Simulation summary

- sphalerite (zinc sulphide), +1.6% uniaxial strain along [001]: SCAN mh* (harmonic average over directions) 0.392 m₀; vs experiment: unstrained ZnS (zincblende, F-43m): hole mass 0.59 m_e (300 K)
- MgZn4S4Se (R3m), +2.4% biaxial strain in the (0001) plane: DFT (PBEsol) mh* (harmonic average over directions) 0.419 m₀, E(ε) − E(0) 9.416 meV atom⁻¹, avg. in-plane stress (+ = tension) 3.104 GPa